the tetragonal CaCu2Ge2(001) surface (I4/mmm, No. 139) (terminated by half a plane of Ca over Ge) was studied in r2SCAN, where its γ_surf equals 1.30 J m⁻².